When triclinic Ba2Cu2FeF12 in #2 is calculated with PBEsol+U, the clamped-ion dielectric permittivity ε(∞) is 3.18, the vibrational part of the static dielectric constant is 8.71, the optical index n is 1.78, the Δn is 0.095, the reflectivity below the band gap is 0.079 and the electronic polarisability is 22.9 Å³ per formula unit.